Calculated properties

* Ga3AlP2As2 in I2_12_12_1: PET-OMat-S (machine-learned potential) energy relative to the Pmm2 ordering 0.382 meV atom⁻¹
* ScBa2TaO6 in P4/mmm, P4/mmm order with 33% unlike pairs: HSE (remark: doubtful: it includes the strain energy of another functional's geometry) energy relative to the Pmm2 ordering 1.835 meV atom⁻¹
* Pb2HfSnO6 in Amm2: GGA-PBE (remark: doubtful: it includes the strain energy of another functional's geometry) energy relative to the Pmm2 ordering -8.044 meV atom⁻¹
* Ba2HfTiO6 in Fm-3m: PBE0 (remark: doubtful: it includes the strain energy of another functional's geometry) energy relative to the Pmm2 ordering 0.446 meV atom⁻¹
* W2S3Se in P2/m: LDA (remark: doubtful: it includes the strain energy of another functional's geometry) energy relative to the Pmm2 ordering -1.216 meV atom⁻¹
* Pb2ZrTiO6 (PZT 50/50) in Amm2: r2SCAN0 (remark: doubtful: it includes the strain energy of another functional's geometry) energy relative to the Pmm2 ordering 6.560 meV atom⁻¹
* CdZnSeTe in I-4m2: SevenNet-0 (machine-learned potential) energy relative to the Pmm2 ordering 3.689 meV atom⁻¹
* TaNb3Sb4 in Cm: GGA-PBE energy relative to the Pmm2 ordering -0.150 meV atom⁻¹
* Sn3GeO8 in Immm: rigid-ion Morse (force field) energy relative to the Pmm2 ordering -4.738 meV atom⁻¹
* Pb2ZrSnO6 in I4mm: MACE-MPA-0 (machine-learned potential) energy relative to the Pmm2 ordering -12.30 meV atom⁻¹
* WMo3N2 in P-4m2, P-4m2 order with 50% unlike pairs: rSCAN (remark: doubtful: it includes the strain energy of another functional's geometry) energy relative to the Pmm2 ordering -0.780 meV atom⁻¹
* Al4PAs2Sb in Pm: GGA-PBEsol energy relative to the Pmm2 ordering 5.575 meV atom⁻¹
* LiNbSO in Imm2: GGA-PBE energy relative to the Pmm2 ordering -92.00 meV atom⁻¹
* Ga3AlAs4 in Pc: optB86b-vdW (remark: doubtful: it includes the strain energy of another functional's geometry) energy relative to the Pmm2 ordering -0.007 meV atom⁻¹
* InAl3P2As2 in I212121: PET-OMat-S (machine-learned potential) energy relative to the Pmm2 ordering -4.921 meV atom⁻¹
* PdPtS2 in Pmmm, Pmmm ordering, 33% unlike pairs: GGA-PBE energy relative to the Pmm2 ordering 1.099 meV atom⁻¹